Simulation summary

- CuAl2-type FeSn$_2$, -1.6% biaxial strain in the (001) plane: PBEsol+DMFT largest persistent d-electron local moment in the paramagnet 1.065 μB, largest instantaneous d-shell magnetic moment 1.943 μB, effective mass enhancement 2.762
- Ir$_3$MnO$_8$ in R$\bar{3}$m, -1% uniaxial strain along [11-20]: PBEsol+DMFT largest persistent d-electron local moment in the paramagnet 3.109 μB, largest instantaneous d-shell magnetic moment 3.295 μB
- Fe$_4$Mn$_4$Pt in I4/mmm: PBEsol+DMFT largest persistent d-electron local moment in the paramagnet 1.794 μB, largest instantaneous d-shell magnetic moment 2.596 μB
- Fe$_2$N$_3$NaSr$_2$ in Cc: PBEsol+DMFT largest persistent d-electron local moment in the paramagnet 2.497 μB, largest instantaneous d-shell magnetic moment 2.788 μB
- TaRuCoGa in F-43m: PBEsol+DMFT largest persistent d-electron local moment in the paramagnet 0.558 μB, largest instantaneous d-shell magnetic moment 1.485 μB, effective mass enhancement 1.739
- HfMn$_2$P$_2$ in I4/mmm: PBEsol+DMFT largest persistent d-electron local moment in the paramagnet 0.276 μB, largest instantaneous d-shell magnetic moment 1.832 μB, effective mass enhancement 1.319
- NiIn4 in I41/a: PBEsol+DMFT largest persistent d-electron local moment in the paramagnet 0.046 μB, largest instantaneous d-shell magnetic moment 0.956 μB, effective mass enhancement 1.079
- Al$_2$GaRh$_3$Zr$_3$ in Amm2: PBEsol+DMFT largest persistent d-electron local moment in the paramagnet 0.026 μB, largest instantaneous d-shell magnetic moment 1.222 μB, effective mass enhancement 1.028